PBE+D3(BJ) run on trigonal Te (space group P3121), +1% biaxial strain in the (10-10) plane finished: c-axis lattice parameter = 6.035 Å, theoretical density = 6.558 g cm⁻³, mean nearest-neighbour distance = 2.917 Å, minimum first-shell coordination distance d_min of Te = 2.917 Å, longest Te bond length in the first coordination shell = 2.922 Å, strain perpendicular to the (10-10) plane = -1.145 % [experiment: unstrained Te (P3121): a = 4.45, c = 5.91 Å (298 K); unstrained Te (hexagonal (trigonal symmetry), P3121): density = 6.24 g/cm³ (298 K)]
DFT-PBEsol run on Mo4InSe8 (space group F-43m, No. 216) finished: a = 10.26 Å, theoretical density = 6.949 g cm⁻³, mean nearest-neighbour distance = 2.491 Å, minimum first-shell coordination distance d_min of In = 2.531 Å, longest In bond length in the first coordination shell = 2.531 Å
DFT-PBEsol run on cubic perovskite CsHgF3, (001) biaxial strain, ε∥ = +2.4%, ε⊥ = 0 finished: static k value = 18.5
DFT-r2SCAN run on LaPbAlTiO6 (space group P4_2/mmc, No. 131), -1% (001) biaxial strain (remark: doubtful) finished: me* = 1.44 m_e
GFN1-xTB (tight binding) run on zinc-blende GaP finished: Vickers hardness predicted by an empirical model = 5.905 GPa, polycrystalline longitudinal sound velocity = 5.707 km/s, transverse wave speed cT in a polycrystalline solid = 3.247 km/s, θD from elastic constants = 380.4 K [experiment: Vickers hardness = 9.4 GPa (50 g load), longitudinal speed of sound = 6.32 km/s (298 K), transverse speed of sound = 3.75 km/s, Debye temperature = 456 K (zincblende)]
HSEsol run on GeSc4Te7 (space group P-3m1, No. 164) finished: calculated minimum vertical band gap = 1.770 eV
DFT-PBEsol run on Fe2RuGa (space group Fm-3m, No. 225) finished: V/N = 12.4 Å3/atom
DFT (LDA) run on Se (space group P3_121, No. 152), +1.5% (0001) biaxial strain finished: strain energy = 0.708 meV per atom, half-trace of the in-plane stress tensor (compression negative) = 0.627 GPa